First-principles data

| Compound | Space group | Case | Method | Remark | Principal component of A(¹⁷⁷Hf) with the smallest absolute value [MHz] | ¹⁷⁷Hf HFC principal value Aii (second largest in magnitude) [MHz] | Largest-magnitude principal value of the ¹⁷⁷Hf hyperfine tensor [MHz] |
|---|---|---|---|---|---|---|---|
| monoclinic HfO2 | P21/c | Nb on Hf's site, charge -1, spin 1, about C1 symmetry, nucleus: Hf with 7 O at 2.04 to 2.27 Å, 3.41 Å from the atom with the most spin, mean of 2 alike | DFT-HSE06 | hardly checked against measurements for such a metal; the isotropic part lacks core polarization | 5.37 | 5.74 | 5.87 |